Calculated properties

At the HSE06 ΔSCF on r²SCAN+rVV10 geometries level, a surface O atom (bonded to Si, and to Mo of the adsorbate; 0.4 Å below the adsorbate-free surface's top heavy atom) beside the adsorbed product of the step O-Mo(NtBu)2(NMe2)* + H2S → O-Mo(NtBu)2(SH)* + HNMe2 (earlier: Mo(NtBu)2(NMe2)2 binds at O-H and loses NMe2 as HNMe2) on hydroxylated α-cristobalite SiO2(101) (single silanols, 4.9 OH/nm²) (coverage 0.61 per nm²) (remark: its lab check passed, but had no case like this; the product may have lower forms) shows a core-level O 1s binding energy (from the vacuum level of the adsorbate-free surface, calibrated to one measured line) of 536.74 eV and a core-level O 1s binding-energy shift (relative to the substrate's own line) of -1.21 eV.
At the rev-vdW-DF2 level, Ru interstitial impurity inside a free-standing trigonal-prismatic (2H) WS2 monolayer (remark: the same atoms are lower as another defect; its charges may be different centres; such values missed their lab check) shows a transition level above valence band (+1/0) of 0.31 eV, a transition level below conduction band (+1/0) of 1.55 eV, a transition level relative to the vacuum level (+1/0) of -5.62 eV, a transition level above valence band (0/-1) of 2.07 eV, a transition level below conduction band (0/-1) of -0.21 eV and a transition level relative to the vacuum level (0/-1) of -3.86 eV.
According to B3LYP-D4/C-PCM, the splitting of the Si–O linkage of Si(OSiH3)2(NH2)-OSiH3 (a molecular model of silicon oxynitride) by the OH⁻ anion in aqueous media (3 further explicit waters, etchant at 1 mol/L, associative path) (remark: this method missed its lab check; probably overstates the barrier, as another protonated group would leave first) has a Gibbs energy rise at 25 °C (between the two points that set ωB97M-V's barrier) of 40.1 kJ/mol.
At the PBEsol on HSE06 geometries level, a complex of substitutional Li on the Al site and substitutional Y on the Al site (LiAl–YAl) in wurtzite AlN (P6_3mc) (charge -1, spin 1/2, about Cs symmetry, nucleus: N with 3 Al at 1.82 to 1.84 Å and 1 Li at 1.95 Å, 3.08 Å from the atom with the most spin, mean of 2 alike) (remark: the sign means little, as η is near 1) shows a quadrupole coupling eQVzz/h of ¹⁴N of -0.41 MHz.
At the r²SCAN + one-dimensional multiphonon theory with HSE06 coupling level, Pd on Ti's site in rutile TiO2 (P42/mnm) (net spin 0 μB at charge 0 and 1 μB at charge -1) (remark: depends on the cell's size; from an extrapolated curve; such values missed their lab check badly, and real capture can be far faster) shows a direct multiphonon capture cross-section at 300 K (electron capture at charge 0) of 2.5e-16 cm².
According to transition-state theory with Eckart tunneling on ωB97M-V//ωB97X-D3(BJ), the ligand swap between (COD)PtH(CH3) and BH3 in the gas phase, forming (COD)PtH2 + BH2CH3 (cod: 1,5-cyclooctadiene) (remark: not checked against measurements; overstated, as the saddle lies below the reactants) has a log10 of the reaction probability per collision (100 °C, high-pressure limit) of -2.6, a log10 of the reaction probability per collision (200 °C, high-pressure limit) of -3.1, a log10 of the reaction probability per collision (300 °C, high-pressure limit) of -3.4 and a log10 of the reaction probability per collision (400 °C, high-pressure limit) of -3.6.
At the ωB97M-V/SMD//B3LYP-D4 level, the 1st intermediate of aq. Ta-O cleavage by H3PO4 (TaO(OH)2-OTaO(OH)2, cluster model for Ta2O5) (4 further explicit waters, etchant at 1 mol/L, a path on which the metal first binds the new group; at this point: with the bond whole and a new group other than water on the metal) shows a Ta-O Wiberg bond order (bond to the leaving group) of 1.1, an intrinsic atomic orbital charge on the central Ta of 1.98 e and an intrinsic atomic orbital charge on the leaving O of -0.77 e.
At the optB88-vdW//rev-vdW-DF2 level, the reaction Al(CH3)3Cl* + TiCl3* → Al(CH3)2Cl* + Ti(CH3)Cl3* on Al-terminated Al3Ti(110) (remark: this method puts whole depositions too far uphill; an adsorbate has partly split) shows a reaction energy (each species adsorbed separately) of -0.56 eV.
According to r²SCAN-D4/SMD//B3LYP-D4, the aqueous cleavage of the Si-O bond of Si(SiH3)3-OH (a cluster model of silicon) by F⁻ (3 further explicit waters, etchant at 1 mol/L, associative path) (remark: this method missed its lab check) has a Gibbs energy of the product complex relative to the separated reactants (25 °C) of 78.9 kJ/mol.
According to r2SCAN meta-GGA, a Si dangling bond (backed by two Si and one Ge, a centre of the Pb family) near the interface of SiO2 on Si0.5Ge0.5(001) strained to the silicon lattice (0.9 Å into the Si0.5Ge0.5 from interface 1, total charge 0, reaction: Si-H + H′2 → Si-H′ + HH′) (remark: one path at one site in one model; the same calculation in HSE06 missed its lab check) has an energy of the initial state relative to the neutral passivated site alone and H2 in the gas of 0.07 eV and an energy of the transition state relative to the neutral passivated site alone and H2 in the gas of 2.55 eV.
According to rev-vdW-DF2, SiH4 adsorbed on Si-terminated IrSi(011) (axes b < a < c) with 7.6 Si per nm² adsorbed beforehand (1.57 nm² cell) has a longest Si-H bond length within the adsorbate of 1.50 Å.
At the TASK level, an O vacancy near the interface of orthorhombic HfO2(100) on amorphous SiO2 (5.7 Å into the orthorhombic HfO2 from interface 2, at a site bonded to 3 Hf) (remark: one site in one model; a nearby site is lower; a lower state of another sort isn't counted; the same calculation in HSE06 missed its lab check) shows an effective correlation energy U (charge +1) of 0.44 eV.
At the HSE06 on r²SCAN geometries level, an O atom (bonded to 4 Zn; 2.94 Å from the defect) at an O vacancy holding one H (charge +1; as H on metal; the missing O was bonded to 1 Ga and 3 Zn; nearest metals Zn at 1.7 Å, Zn at 2.1 Å, Zn at 2.2 Å, Ga at 3.0 Å and Zn at 3.4 Å) in amorphous Ga-Zn oxide (Ga:Zn = 1:5) (remark: such values missed their lab check; a learned potential made the glass) shows a quadrupole coupling C_Q of ¹⁷O of -0.73 MHz.
At the optB86b-vdW level, a bilayer of H-WSTe (Te-W-S from the bottom) on H-WSTe (S-W-Te from the bottom) sliding from AbA BcB to AbA CaC stacking (sites lettered from the bottom, anions in capitals) (remark: not checked against measurements) shows a lattice constant (fixed at the lone layer's) of 3.343 Å, a change in the electrostatic potential step (vacuum above minus below) of 35.1 mV, a switchable 2D polarization (half the magnitude of the change in the vertical dipole per area) of 0.156 pC/m, a 2D elastic constant C11 of one layer of 121.4 N/m and a 2D elastic constant C12 of one layer of 20.5 N/m.
According to HSE06 hybrid DFT, substitutional Mn on the Zr site (MnZr) in orthorhombic ZrPbO3 (Pbam) has a distance from the Mn atom to its nearest neighbour, O (charge +3) of 1.84 Å, a displacement of the Mn atom from the lattice site (charge +3) of 0.15 Å, a distance from the Mn atom to its nearest neighbour, O (charge 0) of 1.89 Å, a displacement of the Mn atom from the lattice site (charge 0) of 0.05 Å, a distance from the Mn atom to its nearest neighbour, O (charge -1) of 1.94 Å and a displacement of the Mn atom from the lattice site (charge -1) of 0.03 Å.
According to r2SCAN meta-GGA, an O atom (bonded to 2 In and 1 Ga; 3.95 Å from the defect) at an O vacancy holding one H (charge -1; as H on metal; the missing O was bonded to 2 In and 2 Ga; nearest metals Ga at 1.9 Å, In at 2.1 Å, In at 2.2 Å, Ga at 2.3 Å and Ga at 3.6 Å) in non-crystalline In-Ga oxide of metal composition In:Ga = 1:1 (remark: such values missed their lab check; a learned potential made the glass; metals trap two of the electrons, and in HSE06 such forms are almost never as stable as charge +1) has a quadrupole coupling C_Q of ¹⁷O of 3.36 MHz and a field-gradient asymmetry η of 0.66.